First-principles data

HfSSe5Zr2 (P3m1) was studied in rev-vdW-DF2, where its formation energy from the elements equals -1.42 eV atom⁻¹. Hf4MoNb4 (I4/mmm) ([100] axis strained uniaxially by -1.2%) was studied in PET-OMAD-S (machine-learned potential), where its strain energy per atom equals 0.788 meV atom⁻¹ and its σ (uniaxial, tension positive) equals -1.052 GPa.